First-principles data

orthorhombic ordered Ge0.5Sn0.5O2 (Cmmm), (100)-oriented surface, slab thickness = 9.8 Å by HSE06@PBE => ionisation energy 9.11 eV
cristobalite-like GeSe2 (I-42d), (110)-oriented surface, slab thickness = 14.3 Å by r²SCAN => ionisation energy 6.36 eV